Calculated properties

Compound & Symmetry & Theory & Remark & me* [mₑ] \\
\hline
Rb2KInI2Br2 & P2/m & mTASK & doubtful & 0.80 \\
AcTlSe2 & R-3m & PBEsol & doubtful & 0.21 \\
Ga2In2Te5Se & Cm & HSE06+D3(BJ) & doubtful & 0.12 \\
Ge2Sn2S3Se & R3m & MS-PBEl & - & 0.18 \\
CdZn3Se2Te2 & Cm & GLLB-SC & - & 0.11 \\
YZn2SbO6 & R3 & SG4 & - & 0.30 \\
Cd4In6O12Te & I-43m & PBEsol & - & 0.13 \\
InAl2GaP2Sb2 & Pm & r2SCAN & - & 0.16 \\
ScInAl2N4 & C2/m & PBEsol & - & 0.57 \\
BiSb3Se4Te2 & R3m & r2SCAN+rVV10 & - & 0.12 \\
MoTeSe & Cm & r2SCAN+SOC & doubtful & 0.65 \\
CuAgGa2Se2Te2 & P1 & HISS & - & 0.13 \\
CsMg2Cd2P3 & R-3m & LDA & - & 0.32 \\
CsGaF4 & P4/mmm & r2SCAN & - & 0.52 \\
YCuS2 & P-421m & PBEsol & - & 0.37 \\
Ge2Bi2STe4 & R3m & rVV10 & - & 0.22 \\